When ordered PdGe₀.₅Si₀.₅ (#99) is calculated with GGA-PBE (remark: doubtful: it includes the strain energy of another functional's geometry), the formation energy is -0.41 eV/atom. We ran RPBE on WGePbO6 (P2) (at 2 GPa) and found that its calculated smallest direct gap is 3.230 eV.